Task: estimate the r²SCAN result for In on C's site in 4H-SiC (P63mc) (4H polytype, hexagonal (h) C site, charge +2, 3 unpaired electrons).
Answer: In–Si interatomic distance (4 closest Si neighbours) 2.35 Å and In–Si bond-stretching stiffness for each of the 4 Si atoms closest to In 12.5 eV/Å²